According to r2SCAN, PbSn₂Si₅ in Cm has a DOS near EF (about ±0.2 eV) of 0.034 states/eV per atom.

According to BLYP, GeSi₂O₆ in C222 has an atomic volume of 15 A^3/atom.

According to PBE+D3(BJ), Tl₄C₂TeSe in R3m has a formation energy from the elements of 0.9 eV per atom.

According to PBE, NbLi₇O₆ in R3 has a reciprocal of the direction-averaged inverse hole effective mass of 1.196 m₀.